a-InGaZnO4 cooled at a rate of 3 × 10¹² K/s, O atom (neighbours Ga at 1.99 Å (which has 5 O), Zn at 2.00 Å (4 O), In at 2.27 Å (6 O), In at 2.44 Å (6 O); H at 2.19 Å; 2.2 Å from the defect) at interstitial H (charge 0; as H on metal; nearest metals Zn at 1.7 Å, Ga at 2.2 Å, Ga at 2.7 Å, In at 2.9 Å and Zn at 3.2 Å)
functional: HSE06 on r2SCAN geometries
remark: a learned potential made the glass; this form is never the stable one in HSE06
N_s↑ − N_s↓ in the atom's PAW sphere: 0.009 electrons
p spin population ρ_p inside the atom's PAW sphere: 0.197 electrons